First-principles data

Task: estimate the HSE06 hybrid DFT result for K$_2$CoI$_5$ [No. 107].
Answer: size of the largest magnetic moment inside any cobalt atomic sphere 2.45 μ_B and size of the largest magnetic moment inside any iodine atomic sphere 0.12 μ_B

Task: estimate the r2SCAN meta-GGA result for Hf$_2$Pd$_9$Al [No. 123].
Answer: g(E$_F$) 0.22 per eV per atom

Q: What does r2SCAN meta-GGA give for VNiIr$_2$ [No. 123]?
A: The heat of formation is -0.4 eV per atom.

Q: What does r²SCAN+U give for CaMo2O(PO4)2 [Pnma]?
A: The C$_{44}$ is 19.1 GPa, the C$_{55}$ is 47.0 GPa and the C$_{66}$ is 58.1 GPa.

Q: What does r2SCAN meta-GGA give for ternary skutterudite Ge$_3$Ir$_2$Se$_3$?
A: The C$_{11}$ is 220 GPa, the C$_{12}$ is 66.8 GPa, the C$_{13}$ is 73.5 GPa, the C$_{33}$ is 216 GPa, the C$_{44}$ is 81.5 GPa and the C$_{14}$ is 8.1 GPa.

Task: estimate the r2SCAN meta-GGA result for Mn$_2$FeSe$_4$ [No. 12].
Answer: theoretical full band gap of the gapped spin channel 1.18 eV

Q: What does r2SCAN meta-GGA give for YAg$_2$Zn$_4$ [No. 139]?
A: The unscreened free-carrier plasma energy ħω_p is 5.26 eV, the smallest eigenvalue of the unscreened plasma frequency tensor is 4.95 eV, the lowest plasmon energy is 11.64 eV, the quasi-static Q$_{LSPR}$ (−ε$_1$/ε$_2$) at 633 nm is 0.18, the solar energy absorption of an opaque layer is 37 % and the T$_{vis}$ of a 10 nm film is 23 %.

Q: What does r2SCAN meta-GGA give for YCuAl [No. 189]?
A: The average QTAIM atomic volume of Y is 16.0 Å^3, the average QTAIM atomic volume of Cu is 23.9 Å^3 and the average QTAIM atomic volume of Al is 17.2 Å^3.

Task: estimate the r²SCAN+rVV10 result for Tl$_2$MnCr$_2$Te$_6$ [No. 12].
Answer: thallium 6s occupation number per atom 1.8, occupied Tl 6s band centre relative to E$_F$ -5.36 eV, thallium 6p occupation number per atom 1.2, manganese 3d occupation number per atom 5.5, occupied Mn 3d band centre relative to E$_F$ -3.51 eV and chromium 3d occupation number per atom 4.8

Q: What does r2SCAN meta-GGA give for AuSbS [No. 198]?
A: The gold 5d occupation number per atom is 9.5, the occupied Au 5d band centre relative to E$_F$ is -5.27 eV, the antimony 5s occupation number per atom is 1.8, the occupied Sb 5s band centre relative to E$_F$ is -9.60 eV, the antimony 5p occupation number per atom is 2.9 and the occupied Sb 5p band centre relative to E$_F$ is -4.43 eV.

Q: What does r²SCAN+rVV10 give for TlYGeCl$_6$ [No. 149]?
A: The theoretical SOC-corrected minimum direct gap is 3.97 eV.

Q: What does r2SCAN meta-GGA give for CaHf$_{15}$O$_{31}$ [No. 1]?
A: The r2SCAN E$_g$ w/o SOC is 3.94 eV.

Task: estimate the r²SCAN+rVV10 result for SnAs4S7 [P21/m].
Answer: E(VB) − E(VB−1) 0.69 eV

Q: What does r2SCAN meta-GGA give for BaAg$_5$Al$_2$ [No. 71]?
A: The (ρλ)_max (worst transport axis) is 25.2 ×10⁻¹⁶ Ω m².

Task: estimate the r2SCAN meta-GGA result for K$_2$EuNb$_6$Cl$_{18}$ [No. 148].
Answer: theoretical minimum direct energy gap 0.09 eV

Task: estimate the HSE06 hybrid DFT result for Ba$_2$CaO$_3$ [No. 164].
Answer: theoretical bandgap energy 3.7 eV

Q: What does r2SCAN meta-GGA give for Ba$_3$Pt$_2$Ag$_2$Zn$_4$ [No. 164]?
A: The g(E$_F$) is 0.33 per eV per atom.

Q: What does r²SCAN+U give for MgFeV(P$_2$O$_7$)$_2$ [No. 1]?
A: The bulk modulus B$_0$ is 63 GPa.

Q: What does r2SCAN meta-GGA give for FeRhAs [No. 11]?
A: The heat of formation is -0.2 eV per atom.

Task: estimate the r2SCAN meta-GGA result for CaRhGa [P4/nmm].
Answer: heat of formation -0.8 eV per atom

Task: estimate the r2SCAN meta-GGA result for WNi [P21/m].
Answer: W-5d N(E$_F$) per eV per W atom 0.73 and Ni-3d N(E$_F$) per eV per Ni atom 0.81

Q: What does r2SCAN meta-GGA give for HfPdAl [No. 189]?
A: The g(E$_F$) is 0.25 per eV per atom.

Q: What does r2SCAN meta-GGA give for YSc$_6$Zr [No. 187]?
A: The reflectance at 450 nm is 59 %, the reflectance at 550 nm is 55 %, the reflectance at 633 nm is 56 % and the reflectance at 650 nm is 55 %.

Task: estimate the r2SCAN meta-GGA result for Fr$_2$TlRhF$_6$ [No. 225].
Answer: theoretical bandgap energy 2.5 eV